Calculated properties

## Ca3Mo2O7 [Cc], (001) surface, ending in 1.5 O (out of 2 O) over Ca and, on the other side, ending in 0.5 O (out of 2 O) over O, O, 2 Ca, O, 2 Mo, 2 O, Ca, 2 O and O
r2SCAN+U results
avg. surface energy γ$_s$: 1.28 J/m²
mean direction-averaged surface stress (tensile positive): -0.4 N/m

## CaRh2Sn2 [P4/nmm], (001) surface, ending in half a plane of Ca over Sn and, on the other side, ending in half a plane of Ca over Rh
r2SCAN meta-GGA results
avg. surface energy γ$_s$: 1.08 J/m²
mean direction-averaged surface stress (tensile positive): 1.0 N/m

## Ce4Ni6Al23 [C2/m], (20-1) surface, ending in Al over Al and Al
r2SCAN meta-GGA results
avg. surface energy γ$_s$: 1.50 J/m²
mean direction-averaged surface stress (tensile positive): 1.1 N/m

## Y$_6$Zn$_{23}$(111) [Fm-3m], terminated by Zn over 3 Zn and, on the other side, terminated by 3 Zn over 3 Y
r2SCAN meta-GGA results
avg. surface energy γ$_s$: 1.36 J/m²
mean direction-averaged surface stress (tensile positive): 1.1 N/m

## MgIr2O6 [P42/mnm], (001) surface, ending in IrO2 over IrO2 and, on the other side, ending in MgO2 over IrO2
r2SCAN meta-GGA results
avg. surface energy γ$_s$: 2.15 J/m²
mean direction-averaged surface stress (tensile positive): -1.2 N/m

## SiTa$_2$V$_3$(11-20) [P6$_3$/mmc], terminated by Ta$_2$VSi over 2 V and, on the other side, terminated by 2 V over Ta$_2$VSi
r2SCAN meta-GGA results
avg. surface energy γ$_s$: 2.75 J/m²
mean direction-averaged surface stress (tensile positive): 2.9 N/m

## As$_4$SiSnZn$_2$(110) [I-42m], terminated by As over 2 Zn and, on the other side, terminated by SnSiAs$_2$ over As
r2SCAN meta-GGA results
avg. surface energy γ$_s$: 0.81 J/m²
mean direction-averaged surface stress (tensile positive): 0.7 N/m

## Mo$_2$S$_2$Se$_4$Ti(0001) [P3m1], terminated by Se over Mo, Se, Se, Mo, Se and S and, on the other side, terminated by S over Ti, S and Se
r2SCAN+rVV10 results
avg. surface energy γ$_s$: 0.13 J/m²
energy per unit area to cleave the crystal: 16.5 meV/Å²
mean direction-averaged surface stress (tensile positive): 0.0 N/m